Calculated properties

crystal	symmetry	system	functional	surface energy [J/m2]
Mg2TeS	I-42d	(110) surface	r2SCAN+rVV10	0.6
Ta₃Zr₂Ge₄	Pnma, #62	(121) slab	r²SCAN	1.8
ZrCuKS₃	Cmcm, #63	(130) slab	r²SCAN	0.4
PtLa₄O₈	C2/m, #12	(311̄) slab	r2SCAN+U+rVV10	1.3
GaZn₂AgS₄	I4̄2m, #121	(001) slab	r²SCAN	0.6
YSb3Te6	R3m	(10-17) surface	r2SCAN+rVV10	0.5
Al₁₂Na	I4/mmm, #139	(112) slab	r²SCAN	0.8
HfAsTe	Immm, #71	(010) slab	r²SCAN	0.5